DFT results

DFT-LDA run on Mg2Rh5NiB2 (P4/mbm), neutral Mg-on-Ni antisite, 40-atom cell finished: electronic density of states near the Fermi level (within about 0.4 eV) = 0.618 states/eV per atom, near-EF spin polarization = -13.29 %, total magnetization of the cell = 2.06 Bohr magnetons, maximum local spin moment = 0.606 Bohr magnetons
DFT (r2SCAN) run on LaCeCoNiN (Imma, #74) (remark: doubtful) finished: E_f = -0.57 eV/atom
DFT (r2SCAN) run on CaNi₄B (P6/mmm, #191) finished: electronic density of states near the Fermi level (within about 0.4 eV) = 0.899 states/eV per atom
hybrid DFT (HSE06) run on RbCo₃O₆, (010)-oriented film, about 13 Å thick, orientation given in the ordered crystal's axes, with iridium in place of the outermost cobalt finished: maximum local spin moment = 1.078 Bohr magnetons
DFT-LDA run on ordered Sc₀.₇₅Ga₀.₂₅N (C2/m, #12), neutral Ga vacancy, 32 atoms/cell (remark: doubtful) finished: total magnetization of the cell = 0.000 Bohr magnetons, maximum local spin moment = 0.000 Bohr magnetons
hybrid DFT (HSE06) run on Ni₂AgCuAl₆ (P3m1, #156) finished: electronic density of states near the Fermi level (within about 0.2 eV) = 0.155 states/eV per atom
DFT-LDA run on SiBiTe₃ (P3̄1m, #162) finished: incompressibility = 27 GPa
hybrid DFT (HSE06) run on Sr₂Ir₄SnSb₃ (P4̄m2, #115), neutral Sb-on-Ir antisite (site 3 of 3), 30 atoms/cell finished: electronic density of states near the Fermi level (within about 0.4 eV) = 0.407 states/eV per atom
DFT (PBEsol) run on BaZnP (C2/m), (110) surface, 11.7 Å film finished: electron affinity (EA) = 2.48 eV
GAM run on ordered Ga₀.₂Al₀.₈P₀.₄As₀.₆ (I4̄m2, #119) finished: mean electronic dielectric constant ε∞ = 8.785, zero-frequency electronic refractive index (directional average) = 2.964
DFT (r2SCAN) run on La2Ir4AsP3 (P-4m2) finished: electronic density of states near the Fermi level (within about 0.4 eV) = 0.438 states/eV per atom
r2SCAN+D3(BJ) run on HfPt₂S₃Se₃ (P3m1, #156) finished: cell length a = 3.638 angstrom, lattice parameter c = 16.50 angstrom
WC run on Nb₈Sn (I4/mmm, #139), (110) facet, slab thickness = 13.9 Å (remark: doubtful: it includes the strain energy of another functional's geometry) finished: surface energy per unit area = 2.69 J/m²
DFT-LDA run on GeO2 (Ima2) finished: theoretical widest band gap in the vicinity of the Fermi level = 3.654 eV, theoretical energy of the lowest unoccupied state relative to the highest occupied state = 3.654 eV; vs measured: GeO2 (rutile, P42/mnm): band gap 4.68 eV
DFT (r2SCAN) run on ordered Ga₀.₅Al₀.₅As₀.₂₅Sb₀.₇₅ (Cm, #8), (010) facet, slab thickness = 8.5 Å finished: electron affinity (EA) = 4.00 eV
hybrid DFT (HSE06) run on Ba₃SiS₄O (R3m, #160) finished: E_f = -2.07 eV/atom